Computed values

Within HISS, trigonal RuNi3Cu2 in P3m1 is found to have a calculated band gap of 0.0 eV. monoclinic Y3Pt2Ni (001) in P2_1/m (10.5 Å thick layer) was studied in DFT-PBEsol, where its calculated band gap equals 0.0 eV.